Within r2SCAN+D3(BJ), TaTiSe4 (space group P2/m) is found to have a calculated energy band gap of 0.00 eV.
LaAuO3 (space group Ama2) was studied in PBEsol, where its ΔH_f equals -2.00 eV atom⁻¹.